Sc8As3SeS4 (R-3m), Te substituting for S (site 1 of 2), 1 in 8 by HISS → density of states within about 0.4 eV of the Fermi level 0.339 states/eV per atom